{"formula": "Ta6CuC3S6", "sg": "No. 12", "xc": "MS0", "remark": "doubtful: it includes the strain energy of another functional's geometry", "E_f [eV/atom]": -0.79}